monoclinic Al7BN8 (Cm, monoclinic), Co substitutional on B (Co_B), alloy with an ordered atomic arrangement | HSE06 | nearest-neighbour Co–N distance, charge state -2: 2.11 Å | cobalt displacement from the lattice site in the -2 charge state: 0.16 Å